- N substituting for O near the a-Al₂O₃/a-InGaZnO₄ interface, within non-crystalline InGaZnO₄, 0.2 Å from interface no. 1: TASK (remark: one site in one model; a metastable level in HSE06; the same calculation in HSE06 missed its lab check) Fermi level above the amorphous InGaZnO₄ VBM at which charge states 0 and -1 have equal formation energy 1.25 eV
- O vacancy near the amorphous SiO₂/amorphous InGaZnO₄ interface, interface 2, depth 4.3 Å into a-SiO₂, 2 silicon neighbors: HISS (remark: one site in one model; one charge is only metastable; includes a wider rearrangement of the stack; not converged with the cell's size; the same calculation in HSE06 missed its lab check) Fermi level above the amorphous InGaZnO₄ VBM at which charge states +2 and +1 have equal formation energy 5.36 eV, Fermi level above the amorphous InGaZnO₄ VBM at which charge states +2 and 0 have equal formation energy 3.56 eV